| Formula | Symmetry | experiment | Method | Result |
|---|---|---|---|---|
| ThCo2H6 | P6/mmm | - | PBEsol | volume 7.6 Å³ per atom |
| Cu3MgS8 | C2/m | - | r2SCAN | states at Fermi level 0.364 per eV per atom |
| CaScRuH6 | F-43m | - | r2SCAN | volume 9.3 Å³ per atom |
| zinc tetracyanoplatinate | Pccm | - | r2SCAN | electronic permittivity 2.76; lowest optical vibration at Γ 38 cm⁻¹; highest vibration at Γ, with the longitudinal shift 2291 cm⁻¹ |
| ScIrZn2 | Fm-3m | - | PBEsol | theoretical band gap 0.00 eV |
| rhombohedral germanium selenide | - | - | r2SCAN+rVV10 | net moment 0.00 μB per atom |
| magnesium phosphide | P-3m1 | Mg3P2 (Ia-3): density = 2.055 g/cm³ | r2SCAN+rVV10 | density 2.32 g/cm³; energy above competing phases 28 meV/atom; cohesive energy 3.29 eV/atom |
| NaAs4O6Br | P-31m | - | r2SCAN+rVV10 | density 4.15 g/cm³; energy above competing phases 32 meV/atom; cohesive energy 4.03 eV/atom |
| potassium metagermanate | Cmc21 | K2GeO3 (phase not stated): density = 3.4 g/cm³ (294.65 K) | r2SCAN | density 3.05 g/cm³; cohesive energy 4.27 eV/atom |
| CsAlS2 | C2/c | - | r2SCAN | volume 31.4 Å³ per atom |
| Tl2PO3 | Pbca | - | r2SCAN+rVV10 | theoretical band gap 2.81 eV |
| RaInSn4 | P6/mmm | - | r2SCAN+rVV10 | net moment 0.00 μB per atom |
| NaSrBr3 | P63mc | - | PBEsol | largest longitudinal piezoelectric stress coefficient 0.18 C/m²; hydrostatic piezoelectric coefficient 11.1 pC/N; largest coupling of a longitudinal thickness vibration 2.1 %; least principal strain coefficient in a field along the polar axis 0.8 pC/N; largest coupling of a shear thickness vibration 0.2 %; largest transverse coefficient e31,f of a clamped film 0.13 C/m² |
| calcium hydride fluoride | F-43m | - | r2SCAN | electronic permittivity by r2SCAN 2.71 |
| SrCd2O3 | R3m | - | r2SCAN | volume 16.8 Å³ per atom |
| cesium platinide | P-3m1 | - | r2SCAN | mean electron mass 0.67 electron masses |